beta-trisilicon tetranitride [P63/m], H_i center, BTE-RTA, T = 300 K, q = -1, n_def = 1e20 cm⁻³, carrier-phonon scattering not included; PBEsol (partly with r2SCAN force constants) + T-matrix and Boltzmann transport (remark: the same calculation in r2SCAN missed its lab check on dopants that give free carriers; the defect's scattering is probably a little low; this method makes the pure crystal's conductivity far too high); cut-off frequency below which phonon modes account for 50% of the lattice heat conduction: 4.0 THz; phonon mean free path at 50% cumulative thermal conductivity: 260 nm
α-aluminium oxide, Sc_Al center, defect charge q = 0, n_def = 1 × 10^20 cm^-3, T = 300 K, RTA solution; PBEsol (partly with r2SCAN force constants) + T-matrix and Boltzmann transport (remark: the same calculation in r2SCAN missed its lab check); cut-off frequency below which phonon modes account for 50% of the lattice heat conduction: 4.4 THz; phonon mean free path at 50% cumulative thermal conductivity: 51 nm
ZnInGaO4 [R3m], H on O's site, ordered model, (1 Ga + 3 Zn)-coordinated O site, charge +1, no free-carrier scattering, 1e20 defects/cm³, 300 K, relaxation-time approximation; r2SCAN + T-matrix and Boltzmann transport (remark: this method missed its lab check on dopants that give free carriers; the defect's scattering is probably a little low; the real, disordered material conducts heat much less well); cut-off frequency below which phonon modes account for 50% of the lattice heat conduction: 1.4 THz; phonon mean free path at 50% cumulative thermal conductivity: 250 nm
3C-SiC [F-43m], Co on C's site, charge +1, Co relaxed off the site, like an interstitial beside a vacancy, no free-carrier scattering, 1e20 defects/cm³, 300 K, relaxation-time approximation; HSE06 (partly with r2SCAN force constants) + T-matrix and Boltzmann transport (remark: the same calculation in r2SCAN missed its lab check on dopants that give free carriers; the defect's scattering is probably a little low; may not be converged in the phonon mesh; from a small supercell, whose images affect the defect strongly; rough, as a distortion around the defect is nearly unstable); cut-off frequency below which phonon modes account for 50% of the lattice heat conduction: 2.6 THz; phonon mean free path at 50% cumulative thermal conductivity: 430 nm